First-principles data

Si2CN4 (silicon carbodiimide nitride) [Aea2], As interstitial defect by DFT (r2SCAN) (remark: the spin is unsure; a lower state may be missing) -> no. of unpaired electrons for defect charge +3 0.0, no. of unpaired electrons for defect charge +2 1, no. of unpaired electrons for defect charge +1 0.0, no. of unpaired electrons for defect charge 0 1, no. of unpaired electrons for defect charge -1 0.0, no. of unpaired electrons for defect charge -2 1
wurtzite gallium mononitride [P63mc], Mo interstitial defect by DFT (r2SCAN) (remark: the spin is unsure; a lower state may be missing) -> no. of unpaired electrons for defect charge +4 0.0, no. of unpaired electrons for defect charge +3 3, no. of unpaired electrons for defect charge +2 2, no. of unpaired electrons for defect charge +1 1, m_loc(Mo), q = +3, PAW-sphere projection 2.17 μB, m_loc(Mo), q = +2, PAW-sphere projection 1.50 μB
ZnInGaO4 (IGZO) [R3m], substitutional Bi impurity at the In site by DFT (r2SCAN) -> no. of unpaired electrons for defect charge +2 0.0, no. of unpaired electrons for defect charge +1 1, no. of unpaired electrons for defect charge 0 0.0, m_loc(Bi), q = +1, PAW-sphere projection 0.12 μB
zinc blende indium monophosphide, substitutional Ti impurity at the In site by r²SCAN+rVV10 -> no. of unpaired electrons for defect charge +1 0.0, no. of unpaired electrons for defect charge 0 1, m_loc(Ti), q = 0, PAW-sphere projection 0.82 μB
c-boron monophosphide, substitutional Ta impurity at the B site by DFT (r2SCAN) (remark: the spin is unsure) -> no. of unpaired electrons for defect charge +2 0.0, no. of unpaired electrons for defect charge +1 1, no. of unpaired electrons for defect charge 0 2, m_loc(Ta), q = +1, PAW-sphere projection 0.43 μB, m_loc(Ta), q = 0, PAW-sphere projection 1.03 μB
rhombohedral yttrium oxide fluoride [R-3m], substitutional C impurity at the O site by DFT (r2SCAN) (remark: the spin is unsure) -> no. of unpaired electrons for defect charge +6 0.0, no. of unpaired electrons for defect charge +4 0.0, no. of unpaired electrons for defect charge +2 2, no. of unpaired electrons for defect charge +1 1, no. of unpaired electrons for defect charge 0 2, no. of unpaired electrons for defect charge -1 1
YAG (yttrium aluminium garnet), substitutional Ge impurity at the Al site, Wyckoff 24d, CN = 4 (O), d_avg = 1.77 Å by DFT (r2SCAN) -> no. of unpaired electrons for defect charge +1 0.0, no. of unpaired electrons for defect charge 0 1, no. of unpaired electrons for defect charge -1 0.0
alpha-quartz silicon(IV) oxide, substitutional Bi impurity at the Si site by DFT (r2SCAN) -> no. of unpaired electrons for defect charge +1 0.0, no. of unpaired electrons for defect charge 0 1, no. of unpaired electrons for defect charge -1 0.0, no. of unpaired electrons for defect charge -3 0.0
anatase titanium(IV) oxide, F interstitial defect by DFT (r2SCAN) (remark: the spin is unsure; a lower state may be missing) -> no. of unpaired electrons for defect charge -1 0.0
zircon (ZrSiO4), substitutional In impurity at the Zr site by DFT (r2SCAN) -> no. of unpaired electrons for defect charge 0 1, no. of unpaired electrons for defect charge -1 0.0
wurtzite aluminium nitride [P63mc], Si interstitial defect by DFT (r2SCAN) (remark: the spin is unsure; a lower state may be missing; the guest may have taken a host atom's site) -> no. of unpaired electrons for defect charge +4 0.0
ordered In0.75Al0.25As [P-43m], substitutional Ni impurity at the Al site, ordered alloy by r²SCAN+rVV10 -> no. of unpaired electrons for defect charge 0 3, no. of unpaired electrons for defect charge -1 2, m_loc(Ni), q = 0, PAW-sphere projection 1.27 μB, m_loc(Ni), q = -1, PAW-sphere projection 1.19 μB